Simulation summary

At the optPBE-vdW level, substitutional S on the O site (S_O) (6-fold site) in Sr6NbO8 in I4/mmm (1 in 16) shows a density of states within about 0.4 eV of the Fermi level of 0.453 states/eV per atom. At the mBEEF level, substitutional Mo on the Ta site (Mo_Ta) in Ta2VO6 in P42/mnm (1 in 8) (remark: not the ground state; doubtful: it includes the strain energy of another functional's geometry) shows a substitution energy of 3.2 eV. According to AM05, a neutral B vacancy in ScIrCoB2 in I-4m2 (25-atom cell, from the pure elements) (remark: doubtful: it includes the strain energy of another functional's geometry) has a formation energy of 2.6 eV. At the mBJ level, a neutral Ga-on-Al antisite (site 2 of 3) in GaAl5As6 in P-4m2 (48-atom cell) shows a median energy of the optical transitions of 4.933 eV. At the HSE06+D3(BJ) level, an ultrathin sheet of Bi5SbSe3Te6 in Cm (2 layers) shows a calculated smallest direct gap of 0.877 eV. According to r²SCAN-L, Sr2AsCl in R-3m (remark: doubtful) has a mean electron effective mass of 0.33 m_e. At the N12 level, a neutral Ag vacancy (site 2 of 3) in CsAg3F6 in P1 (30-atom cell, from the pure elements) (remark: doubtful: it includes the strain energy of another functional's geometry) shows a formation energy of 0.7 eV. According to r²SCAN+SOC, a neutral vacancy on the Rh sublattice (V_Rh) (site 3 of 3) in Sr2Rh4CuSb3 in P-4m2 (30-atom cell) has a density of states within about 0.4 eV of the Fermi level of 0.603 states/eV per atom. At the HSE06 level, a neutral In self-interstitial (In_i) in Ir4InSe8 in I-4m2 (26-atom cell) shows a density of states within about 0.4 eV of the Fermi level of 0.123 states/eV per atom. According to r2SCAN, a (110) surface slab of Sc2RuSn (about 9 Å thick (on the ordered crystal's own axes), with Fe for the outermost Ru) has a net magnetic moment of 0.2 μB/atom. According to SevenNet-l3i5 (machine-learned potential), a neutral vacancy on the O sublattice (V_O) (3-fold site) in PdAgO3 in Cmmm (30-atom cell, from the pure elements) has a formation energy of 0.8 eV. At the SOGGA level, BaCa2Sn in Cmcm (remark: doubtful: it includes the strain energy of another functional's geometry) shows a formation energy of -0.5 eV/atom. According to PET-OMat-S (machine-learned potential), substitutional Pb on the Si site (Pb_Si) (site 1 of 2) in 4H-SiC in P63mc (1 in 36) has a substitution energy of 4.9 eV. At the LDA level, an ultrathin sheet of OsO2Cl2 in I4/mmm (1 layer) (remark: doubtful) shows a density of states within about 0.2 eV of the Fermi level of 1.078 states/eV per atom and a largest spin moment on one atom of 0.001 μB. At the PBEsol level, Sr2SnTe3 in C2/c shows a volume of 35 Å³/atom. According to PBEsol, a neutral vacancy on the Ga sublattice (V_Ga) (next to 1 As, 1 P and 2 Sb) in Ga4PAsSb2 in Amm2 (32-atom cell) has a calculated gap between filled and empty levels of 0.000 eV.